Simulation summary

ordered In₀.₅Ga₀.₅S, free-standing 2D crystal
functional: LAK
remark: doubtful
ionization potential: 6.96 eV

dibismuth triselenide, free-standing 2D crystal, bilayer, parallel stacking, Se over Se
functional: DFT-LDA
ionization potential: 5.72 eV

InScSTe2, sheet
functional: r2SCAN meta-GGA
remark: doubtful
ionization potential: 5.16 eV

CdInAlS₄, free-standing 2D crystal, bilayer, parallel stacking, S over S
functional: PBE+D3(BJ)
remark: doubtful
ionization potential: 5.05 eV

BiAsSe₂Te, free-standing 2D crystal, 2L, parallel, top-layer Te over bottom-layer Bi
functional: PBE+D3(BJ)
remark: doubtful
ionization potential: 5.67 eV

stannic sulfide, free-standing 2D crystal, 180°-twisted bilayer, S-on-S stacking
functional: rVV10
ionization potential: 6.84 eV

plumbous iodide, free-standing 2D crystal, 180°-twisted bilayer, I-on-I stacking
functional: HSE03
ionization potential: 6.63 eV

moly disulfide, free-standing 2D crystal
functional: r2SCAN meta-GGA
ionization potential: 6.10 eV

dibismuth tritelluride, free-standing 2D crystal, 2L, θ = 0°, Te aligned over a deeper Te atom
functional: r2SCAN+rVV10
ionization potential: 5.30 eV

InGaSeTe, free-standing 2D crystal, two monolayers stacked with a 180° twist, selenium over hollow sites
functional: PBE+D3(BJ)
remark: doubtful
ionization potential: 4.77 eV

gallium monoselenide, free-standing 2D crystal, 2L, parallel, top-layer Se over bottom-layer Ga
functional: LAK
ionization potential: 5.78 eV

MoSTe, free-standing 2D crystal, two stacked monolayers, same orientation, tellurium over hollow sites
functional: DFT-LDA
remark: doubtful
ionization potential: 5.90 eV

tungsten(IV) selenide, free-standing 2D crystal, two monolayers stacked with a 180° twist, selenium over hollow sites
functional: DFT (PBE)
ionization potential: 5.01 eV

WSeTe, free-standing 2D crystal, two stacked monolayers, same orientation, tellurium over hollow sites
functional: PBE+D3(BJ)
remark: doubtful
ionization potential: 5.27 eV

ScBiSe2Te, sheet, two layers, parallel, Te over Se
functional: DFT-LDA
remark: doubtful
ionization potential: 4.22 eV

BiSbSeTe₂, free-standing 2D crystal, 2L, θ = 180°, Te atop Se
functional: optB86b-vdW
remark: doubtful
ionization potential: 4.97 eV